At the LAK level, RbCsMgBrCl3 [I4mm] (+3% biaxial strain in the (001) plane, other dimensions held) shows an energy relative to the unstrained cell of 8.686 meV/atom and a mean in-plane stress, positive in tension of 1.465 GPa.

At the r2SCAN+D3(BJ)-ATM level, In5P2As2Sb [Cm] (-0.8% uniaxial strain along [100]) shows an energy relative to the unstrained cell of 0.526 meV/atom and a uniaxial stress, positive in tension of -0.747 GPa.

At the rigid-ion Morse (force field) level, reidite (zirconium(IV) silicate) [I41/a, #88] ((001) in-plane biaxial strain of +2.4%, no out-of-plane cell relaxation) shows an energy relative to the unstrained cell of 24.07 meV/atom and a mean in-plane stress, positive in tension of 15.17 GPa.

According to PET-OMat-S (machine-learned potential), NbVFe [Imma, #74] ((010)-plane biaxial strain: -1.2%) has an energy relative to the unstrained cell of 3.330 meV/atom and a mean in-plane stress, positive in tension of -3.238 GPa.

At the LDA level, Zn4SSe3 [I-42m, #121] (uniaxial strain ∥ [001]: -1%) shows an energy relative to the unstrained cell of 0.343 meV/atom and a uniaxial stress, positive in tension of -0.508 GPa.

According to PET-OMAD-S (machine-learned potential), BeZnTe2 [R3m] (+4.5% biaxial strain in the (0001) plane, other dimensions held) has an energy relative to the unstrained cell of 36.58 meV/atom and a mean in-plane stress, positive in tension of 4.699 GPa.

According to LDA, Bi4Sb2S3 [P-3m1, #164] ((0001)-plane biaxial strain: +1.5%) has an energy relative to the unstrained cell of 3.411 meV/atom and a mean in-plane stress, positive in tension of 1.417 GPa.

At the MACE-MPA-0 (machine-learned potential) level, FeCo2AlC [P4/mmm, #123] ((100)-plane biaxial strain: -2%) shows an energy relative to the unstrained cell of 12.70 meV/atom and a mean in-plane stress, positive in tension of -10.45 GPa.

At the PBEsol level, In7As2Sb5 [R3m, #160] (uniaxial strain ∥ [11-20]: -0.75%) shows an energy relative to the unstrained cell of 0.302 meV/atom and a uniaxial stress, positive in tension of -0.385 GPa.

According to PET-OMAD-S+D3(BJ) (machine-learned potential), BaSiP2O8 [C2/m] (-3% uniaxial strain along [010], other dimensions held) has an energy relative to the unstrained cell of 10.78 meV/atom and a uniaxial stress, positive in tension of -9.701 GPa.

At the PBEsol level, Rb2MgGeTe4 [I-42m] (-0.8% biaxial strain in the (100) plane) shows an energy relative to the unstrained cell of 0.581 meV/atom and a mean in-plane stress, positive in tension of -0.347 GPa.

According to PBEsol, YInGe2O7 [C2, #5] ((001)-plane biaxial strain: +1%) has an energy relative to the unstrained cell of 1.435 meV/atom and a mean in-plane stress, positive in tension of 1.707 GPa.